At the rev-vdW-DF2 level, Hf(HBr)(NH)Br adsorbed on Hf/N-terminated HfN(100) (remark: the program warned about an electronic state) shows a length of the Hf–N bond in the adsorbed state of 1.99 Å and a length of the N–H bond in the adsorbed state of 1.02 Å.